Relaxed structures from a DFT study of In on Hf's site near the interface of amorphous HfO2 on amorphous InGa3Zn2O8

They can include metastable forms and reference structures, such as a clean host or a free molecule. Learned potentials proposed many of the starting structures, and made any amorphous part.

A periodic cell (Ga60Hf79In21O320Zn40, charge -1), relaxed in HSE06:
520
Lattice="11 11 0 -11 11 0 0 0 25.96" pbc="T T T"
O -4.737 8.399 0.025
O 6.302 8.373 0.016
Ga 0.877 4.874 0.152
Ga 0.866 15.833 0.194
O 0.635 1.341 0.383
O 0.629 12.326 0.401
Ga -9.202 9.336 0.559
Ga 1.816 9.369 0.565
O 4.515 5.75 0.726
O -6.733 10.988 0.667
O 4.314 10.987 0.664
O 0.488 8.11 0.837
O 4.505 16.757 0.754
O 0.557 19.009 0.825
O -0.717 5.866 0.926
O -7.559 8.459 0.92
O 3.451 8.459 0.901
Zn -6.246 12.893 0.976
Zn 4.758 12.892 0.995
O -0.734 16.823 0.968
In -1.25 2.449 1.103
In -1.265 13.418 1.1
O -3.285 9.942 1.325
O 7.703 9.968 1.314
O 1.826 5.516 1.651
O -3.82 5.863 1.72
Zn -3.717 11.835 1.707
Zn 7.285 11.857 1.702
O 1.824 16.488 1.688
O -3.815 16.843 1.707
Zn -3.931 7.969 1.793
Zn 7.081 7.952 1.786
In -1.211 9.793 1.836
In 9.768 9.82 1.842
O -9.983 10.351 1.938
O 1.049 10.369 1.962
Ga -6.514 9.77 2.092
Ga 4.507 9.776 2.091
Ga -9.604 12.283 2.13
Ga 1.4 12.288 2.146
O -4.794 13.611 2.14
Zn -5.304 15.573 2.074
Zn 5.692 15.586 2.071
O -7.857 13.026 2.179
O 3.151 13.019 2.196
O 6.213 13.629 2.15
Ga 0.507 6.776 2.25
Ga 0.509 17.753 2.279
O -1.972 18.787 2.345
O 0.584 3.017 2.4
In 3.468 6.764 2.43
O -1.982 7.771 2.368
O 0.585 14.014 2.41
Ga -2.105 5.632 2.543
O -1.655 11.844 2.475
O 9.346 11.869 2.481
Ga -2.103 16.591 2.531
In 3.458 17.762 2.455
O -2.09 3.743 2.554
O -2.105 14.706 2.553
Zn 2.603 3.844 2.687
Zn 2.619 14.835 2.709
O -5.791 8.079 2.871
O 5.217 8.075 2.859
O -5.233 11.045 2.983
O 5.775 11.056 2.988
O 1.725 7.848 3.127
O 1.71 18.841 3.163
O 4.215 4.909 3.361
O 4.222 15.908 3.38
O -0.4 5.793 3.539
O -7.674 10.171 3.467
O 3.351 10.16 3.478
Zn -3.463 13.866 3.618
Zn 7.545 13.9 3.611
O -0.413 16.779 3.563
Ga 1.521 9.65 3.731
Ga -9.504 9.654 3.724
Zn -6.96 12.013 3.696
Zn 4.05 12.006 3.715
Ga 0.147 4.065 3.884
Ga 0.16 15.057 3.899
O -0.715 9.637 3.983
O -0.718 20.642 3.986
O -9.836 11.749 4.071
O 1.172 11.748 4.092
O -2.8 6.045 4.321
O -2.823 17.046 4.288
In -1.962 7.962 4.508
Ga -4.261 10.65 4.469
Ga 6.746 10.647 4.468
In -0.915 11.783 4.506
In 10.081 11.796 4.503
In -1.963 18.952 4.487
O 1.885 4.266 4.558
O 1.891 15.267 4.579
Ga -5.565 7.876 4.716
Ga 5.431 7.875 4.707
O -3.915 8.886 4.689
O 7.085 8.881 4.681
O 3.462 6.892 4.881
O -2.978 11.957 4.944
O 8.024 11.953 4.949
O 3.473 17.901 4.884
O -0.761 2.964 5.041
O -0.762 13.952 5.041
Ga 3.446 5.049 5.148
O -4.404 14.565 5.093
O 6.612 14.57 5.105
Ga 3.453 16.057 5.16
O -7.318 12.954 5.277
O 3.686 12.957 5.289
Ga -3.79 16.192 5.549
Ga -3.78 5.196 5.574
O 1.602 9.285 5.579
O 1.601 20.312 5.58
O -5.097 6.446 5.726
O 5.893 6.438 5.712
O -5.135 11.244 5.972
O 5.862 11.237 5.968
In -9.104 12.253 6.01
In 1.898 12.262 6.024
Ga 2.749 8.013 6.125
Ga 2.75 19.036 6.111
Zn -5.938 13.901 6.174
Zn 5.067 13.912 6.173
O -6.439 8.701 6.331
O 4.559 8.691 6.325
O -1.281 18.898 6.443
O -1.279 7.903 6.462
O -0.203 0.332 6.552
O -0.199 11.326 6.563
Zn 0.011 9.321 6.689
Zn -0.003 20.324 6.671
Ga -0.562 3.399 6.809
O 4.06 4.527 6.823
Ga -3.549 12.104 6.767
Ga 7.446 12.1 6.76
Ga -0.573 14.397 6.807
O 4.076 15.541 6.829
Ga -6.271 10.388 7.102
Ga 4.724 10.376 7.092
O 1.043 2.637 7.316
O -0.466 5.144 7.295
O -3.058 5.185 7.295
O 1.036 13.647 7.317
O -0.477 16.146 7.28
O -3.063 16.184 7.267
Zn -5.359 7.245 7.419
Zn 5.647 7.234 7.408
O -7.985 11.012 7.378
O 3.014 11.004 7.382
O -1.914 2.33 7.589
Ga -1.883 6.614 7.625
O -4.681 13.319 7.577
O -1.919 13.32 7.586
O 6.323 13.319 7.572
Ga -1.892 17.614 7.611
O 2.029 7.431 7.707
O 2.029 18.442 7.688
O -2.694 10.765 7.791
O 8.303 10.764 7.786
O 7.396 7.647 8.214
O -3.609 7.653 8.227
Ga -1.08 11.637 8.212
Ga 9.913 11.644 8.198
Zn 0.909 5.902 8.289
Zn 0.906 16.909 8.255
O -5.226 10.403 8.592
O 5.776 10.383 8.579
In -3.323 3.604 8.708
O 0.396 9.821 8.663
In -3.324 14.613 8.688
O 0.387 20.827 8.652
Ga 4.197 4.675 8.755
Ga -3.565 9.422 8.847
Ga 7.436 9.41 8.84
Ga 4.2 15.683 8.762
O -6.469 6.674 8.895
O 4.527 6.67 8.875
Ga -8.815 10.351 8.89
Ga 2.189 10.36 8.905
Zn 1.774 2.666 9.02
Zn 1.744 13.674 9.027
O -7.235 13.88 9.147
O 3.752 13.89 9.123
O -0.815 6.898 9.216
Zn -5.51 12.531 9.191
Zn 5.499 12.502 9.156
O -0.815 17.908 9.2
Ga 2.837 7.399 9.441
Ga 2.831 18.406 9.421
O -5.01 15.649 9.527
O 5.995 15.647 9.538
O 2.363 5.469 9.594
O -7.553 9.189 9.557
O 3.44 9.186 9.577
O 2.347 16.484 9.565
Ga -0.287 8.712 10.021
O -9.05 11.785 9.969
O 1.948 11.802 9.972
O -1.072 11.993 10.045
O 9.904 11.996 10.032
Ga -0.295 19.704 10.002
O -2.066 9.34 10.117
O 8.925 9.331 10.118
O -3.824 13.078 10.12
O 7.17 13.052 10.108
In -4.668 6.642 10.174
In 6.31 6.635 10.176
O -2.153 15.181 10.428
O -2.189 4.165 10.491
O -4.587 8.84 10.47
O 6.4 8.821 10.465
O 1.327 7.842 10.595
O 1.33 18.856 10.576
Ga -1.467 5.869 10.685
Ga -6.152 9.877 10.672
Ga 4.849 9.881 10.669
O 4.818 11.696 10.727
Ga -1.452 16.871 10.671
O 1.108 3.158 10.754
O -6.175 11.694 10.766
O 1.109 14.182 10.762
Ga 8.303 11.914 10.998
Ga -2.674 11.958 11.007
Zn -10.513 11.462 11.14
In 3.361 13.062 11.141
O -2.856 6.883 11.165
Zn 0.518 11.487 11.188
In -7.676 12.999 11.189
O -2.867 17.865 11.151
Ga 1.833 4.819 11.401
Ga 1.832 15.861 11.381
Zn -3.676 14.507 11.618
O 3.517 15.085 11.65
O 3.516 4.013 11.695
O -0.04 5.327 11.673
Ga -3.063 8.836 11.666
Ga 7.923 8.803 11.669
Zn 7.228 14.433 11.657
O -0.03 16.356 11.684
O 0.081 9.619 11.837
O 0.078 20.616 11.826
O -5.801 6.618 11.902
O 5.076 6.65 11.85
In -0.711 3.126 12.031
In -0.635 14.126 12.109
O -3.321 10.722 12.198
O 7.652 10.674 12.181
O -6.514 9.329 12.368
O 4.5 9.385 12.385
Ga 4.735 5.032 12.518
Ga 1.128 8.046 12.488
O -2.547 13.106 12.5
O 8.397 13.053 12.5
Ga 4.765 16.018 12.549
Ga 1.14 19.069 12.472
O 0.04 1.292 12.843
O 2.077 6.317 12.796
O 2.094 17.368 12.791
O -8.136 11.979 12.929
O 2.925 12.065 12.877
O 0.126 12.292 12.925
O 6.031 14.81 13.044
O -4.777 15.093 12.997
Zn -5.295 8.049 13.191
Zn 5.663 8.046 13.161
O 1.236 3.731 13.341
O 1.271 14.773 13.345
O -0.416 7.422 13.393
O 7.573 8.229 13.355
O -3.396 8.286 13.354
O -0.41 18.451 13.392
Zn -0.636 10.435 13.457
Zn 10.393 10.416 13.462
Zn -7.527 10.227 13.63
Zn 3.413 10.28 13.579
O -1.379 4.216 13.745
Hf 0.181 5.515 13.843
O -1.303 15.243 13.792
Hf 0.248 16.564 13.863
O 2.133 8.619 14.027
O 2.102 19.651 14.037
Hf 1.627 1.979 14.108
Hf -3.567 11.826 14.097
Hf 7.414 11.789 14.075
Hf 1.803 13.064 14.145
O 4.241 5.203 14.343
O 4.274 16.302 14.336
Zn -2.065 7.546 14.526
Zn -2.039 18.532 14.503
Hf 3.132 6.893 14.677
O -2.126 10.684 14.741
O 8.914 10.675 14.706
Hf 3.176 17.96 14.681
O -5.228 13.039 14.754
O 4.917 7.82 14.933
O 5.722 12.82 14.888
O -6.096 7.992 14.955
O 0.323 10.509 15.127
O -10.539 10.7 15.082
Hf -5.329 15.014 15.08
O 6.197 10.427 15.205
Hf 5.324 14.778 15.167
O 1.594 5.672 15.317
O -4.891 10.632 15.268
O -2.421 13.142 15.325
O 8.501 13.112 15.307
O 1.656 16.737 15.339
O 3.046 10.853 15.392
O 3.184 13.908 15.436
O -7.74 10.639 15.511
O -7.901 13.52 15.497
O -3.948 4.88 15.571
O -1.024 5.927 15.57
O -3.724 16.046 15.617
O -0.908 16.951 15.611
Hf -2.106 4.124 15.709
O 0.523 2.072 15.795
O 0.697 12.925 15.828
Hf -1.892 15.124 15.784
O -3.077 7.886 16.141
Hf -1.003 11.8 16.108
Hf 9.943 11.839 16.099
Hf -6.39 11.983 16.127
Hf -9.435 9.438 16.157
Hf 1.579 9.43 16.162
O -2.936 18.831 16.16
Hf 4.774 11.529 16.292
Hf 6.221 8.681 16.354
Hf -4.859 8.867 16.427
O 2.673 7.642 16.572
O 2.714 18.685 16.592
O -0.043 8.06 16.746
O 0.008 19.111 16.748
O -0.08 4.076 16.994
Hf 0.592 6.133 17.024
O -0.017 15.029 16.962
O -5.606 14.934 17.07
Hf 0.675 17.202 17.063
Hf 1.829 2.973 17.161
Hf 1.929 13.995 17.167
O 5.306 14.958 17.16
O 4.727 9.69 17.363
O -5.552 7.197 17.545
O -0.974 10.359 17.542
O 9.998 10.386 17.52
O 5.506 7.143 17.587
O -5.048 12.195 17.629
O -2.597 4.313 17.671
Hf -1.906 8.46 17.742
O 6.036 12.163 17.712
O -2.529 15.236 17.707
Hf -4.251 5.588 17.799
O 3.521 12.748 17.807
Hf -4.135 16.559 17.845
Hf -1.904 19.487 17.814
O -1.467 1.855 17.86
O -6.096 9.729 17.904
O -3.558 9.659 17.92
O -8.857 10.083 17.895
O 2.13 10.097 17.905
O -1.4 12.798 17.893
O -7.51 12.851 17.888
O 2.128 4.84 17.972
O 7.358 9.505 17.965
O 2.17 15.84 18.009
Hf -7.339 8.089 18.437
Hf 3.679 8.069 18.395
O 1.051 1.76 18.583
O -2.813 6.829 18.681
O 1.12 12.866 18.656
O -2.763 17.785 18.712
Hf -0.978 3.663 18.845
Hf -5.73 13.805 18.827
O -0.262 5.776 18.887
Hf 5.291 13.782 18.862
Hf -0.88 14.604 18.871
O -0.237 16.714 18.872
O 1.687 7.56 19.04
O 1.655 18.505 18.998
Hf -4.61 10.916 19.221
Hf 10.125 11.468 19.24
Hf -0.943 11.388 19.285
Hf -8.335 11.476 19.326
Hf 2.672 11.524 19.324
In 6.537 10.96 19.355
O -4.894 15.7 19.46
O 6.052 15.785 19.462
O 3.831 6.384 19.615
O -0.917 8.412 19.56
O -0.855 19.359 19.58
O 3.832 17.469 19.681
O -4.093 13.06 19.819
Hf 1.775 5.641 19.891
O 6.958 13.208 19.877
Hf 1.79 16.625 19.921
O 3.546 9.416 19.985
O -6.384 11.923 19.997
O 4.602 12.007 20.043
O -7.743 9.413 20.103
O -2.662 10.786 20.123
O -2.158 4.534 20.229
O 0.792 10.743 20.155
O -10.212 10.755 20.169
O 8.535 10.757 20.186
O -2.12 15.461 20.233
O 0.732 3.918 20.291
O -1.118 2.12 20.448
Hf -1.583 6.488 20.424
O -6.826 14.428 20.438
O 4.133 14.461 20.424
O 0.719 14.924 20.36
Hf -1.523 17.44 20.436
Hf 0.876 8.744 20.519
O -1.117 13.052 20.473
Hf 0.95 19.752 20.538
O -4.88 9.737 20.942
O 6.258 9.768 21.095
O -8.647 12.6 21.137
Hf 4.727 5.317 21.166
O 2.343 12.579 21.181
Hf 4.732 16.322 21.169
O 0.373 6.778 21.279
O -2.95 7.684 21.348
Hf -3.393 14.26 21.275
Hf 7.634 14.315 21.341
O 0.417 17.751 21.277
O -2.889 18.653 21.342
Hf 0.564 2.335 21.519
Hf 0.562 13.315 21.545
O 2.654 5.611 21.724
O 2.664 16.588 21.749
Hf 4.46 9.072 21.825
Hf -2.939 9.628 21.818
Hf 8.21 9.595 21.849
Hf -6.651 9.032 21.877
O -0.77 9.49 21.928
O -4.392 4.927 22.009
O -5.72 7.184 22.034
O 5.318 7.171 21.986
Hf -6.799 12.999 22
Hf 4.214 13.005 21.986
O -4.377 15.887 21.986
O -0.628 20.436 21.985
O 2.295 8.456 22.054
O 2.282 19.411 22.159
O -1.869 16.647 22.445
O -1.913 5.668 22.466
O -6.787 10.953 22.534
O 4.223 10.97 22.529
O -4.79 13.134 22.512
O 6.224 13.181 22.55
O -2.327 13.812 22.948
O -6.782 14.967 22.892
O 4.228 14.968 22.903
Hf -3.742 17.648 22.929
O -2.282 2.794 22.981
Hf -3.785 6.679 22.957
Hf 1.659 6.805 23.043
O 0.473 3.488 23.134
Hf 1.627 17.735 23.08
O 0.444 0.946 23.236
O 0.465 14.466 23.163
O 0.413 11.934 23.255
O -3.836 8.717 23.5
O 7.282 8.656 23.534
O 8.746 10.715 23.537
O -2.363 10.765 23.493
Hf -0.372 10.167 23.732
Hf -0.258 21.141 23.787
Hf -1.341 4.379 23.877
Hf -1.362 15.371 23.898
O 0.35 8.237 23.951
O -6.751 8.919 24.032
O 4.306 8.921 24
O -7.841 12.705 24.034
O 0.354 19.173 24.009
O 3.172 12.709 24.051
O 3.112 6.373 24.39
Hf -3.904 13.189 24.399
Hf 7.099 13.218 24.427
O 3.103 17.343 24.417
O 0.322 5.814 24.485
O -5.212 5.965 24.491
O 5.798 5.96 24.463
O 0.313 16.768 24.529
Hf -7.083 10.857 24.562
Hf 3.942 10.857 24.552
Hf 1.264 2.192 24.663
O -2.521 6.625 24.728
O -4.945 11.304 24.704
O 6.112 11.303 24.695
Hf 1.274 13.166 24.683
O -2.479 17.486 24.71
Hf 4.143 4.491 24.766
Hf 4.133 15.474 24.773
O -9.106 10.279 24.962
O 1.958 10.303 24.978
O -2.975 3.962 25.053
Hf 7.526 9.938 25.148
O -2.979 14.893 25.085
Hf -3.515 9.949 25.156
Hf 4.647 7.464 25.342
Hf -0.793 7.371 25.37
Hf -6.379 7.45 25.365
O -5.591 14.008 25.396
O 5.418 14.015 25.425
Hf -0.803 18.336 25.414
O -0.319 3.514 25.54
O 2.333 3.837 25.457
O -1.409 9.416 25.49
O 2.329 14.813 25.487
O -0.331 14.482 25.553
O -1.365 20.389 25.554
Zn -3.775 5.518 25.814
Zn -3.795 16.47 25.803
O -2.803 12.267 25.894
O 8.225 12.329 25.915
